[r2SCAN meta-GGA] PbCdO3 (space group Pnma): m*h,∥c = 4.1 m_0, mh* along a = 4.5 m_0, mh* (∥ b) = 5.9 m_0
[r2SCAN meta-GGA] Y12Ni6Pb (space group Im-3): single-crystal elastic constant C11 = 102 GPa, single-crystal elastic constant C12 = 38.3 GPa, single-crystal elastic constant C44 = 27.7 GPa
[r2SCAN meta-GGA] Li2HgSnF8 (space group Cmmm): electron density-of-states effective mass = 0.68 m_0, NC (300 K) = 1.4e+19 cm⁻³, E_CB2 − E_CB1 = 2.33 eV, hole mass = 2.7 m_0, hole density-of-states effective mass = 8.4 m_0, effective density of states at the valence band edge at 300 K = 6.1e+20 cm⁻³
[r2SCAN meta-GGA] MnScN2 (space group C2/m): calculated band gap Eg = 0.31 eV
[HSE06 hybrid DFT] Gd3WO6(BO3) (space group P63): calculated smallest valence-to-conduction band separation at the same k-point = 4.89 eV, calculated electronic band gap Eg with SOC included = 4.78 eV
[r2SCAN meta-GGA] Sc3HfAl4 (space group Pmma): g(EF) = 0.57 per eV per atom
[r2SCAN meta-GGA] Y4NiIn (space group F-43m): small-sphere absorption in water over the 400–700 nm range = 17 μm²/μm³, small-sphere absorption in water over the 700–1350 nm range = 5.7 μm²/μm³
[r2SCAN meta-GGA] SrCu2Au3 (space group P6/mmm): strontium 4d density of states at the Fermi energy per eV per strontium atom = 0.67, copper 3d density of states at the Fermi energy per eV per copper atom = 0.11, gold 5d density of states at the Fermi energy per eV per gold atom = 0.14
[r2SCAN meta-GGA] Hf5ZrRu6 (space group Cmmm): spectral position of the reflectivity minimum = 440 nm, R at the reflectance dip = 46 %
[r2SCAN meta-GGA] Hf2MnCo (space group P4/mmm): bulk modulus (K) = 163 GPa
[r2SCAN+U] CoCr3(PO4)4 (space group Pm): B/G ratio = 1.25, longitudinal sound velocity = 6.74 km/s, transverse acoustic velocity = 4.19 km/s, Debye sound velocity vD = 4.62 km/s, Debye temperature TD = 622 K, amorphous limit of the lattice thermal conductivity = 1.7 W/m-K
[r2SCAN meta-GGA] CrSnSeF2 (space group P4/mmm): bulk modulus B = 65 GPa
[r2SCAN meta-GGA] WRuRhPt (space group Pmmm): enthalpy of formation = -0.19 eV/atom
[r2SCAN with spin–orbit coupling] K6SnBr8 (space group R-3): valence-band spin-splitting energy = 0.00 meV, valence-band linear Rashba/Dresselhaus spin-splitting coefficient = 0.00 eV Å, conduction-band spin splitting Δc = 0.00 meV, spin-splitting parameter α of the conduction band = 0.00 eV Å
[r2SCAN meta-GGA] Pd7Bi2Te2 (space group C2/m): per-atom electron population of the occupied Te(5s) states = 1.7, tellurium 5s band centre (filled states only, Fermi level at zero) = -12.43 eV, per-atom electron population of the occupied Te(5p) states = 4.1, tellurium 5p band centre (filled states only, Fermi level at zero) = -4.40 eV
[r2SCAN meta-GGA] Sr3Al4Si2 (space group C2/m): interband contribution to ε2 at 0.5 eV = 16, interband contribution to ε2 at 0.75 eV = 11, interband contribution to ε2 at 1 eV = 10, interband contribution to ε2 at 1.25 eV = 7.1, interband contribution to ε2 at 1.5 eV = 7.5, interband contribution to ε2 at 2 eV = 14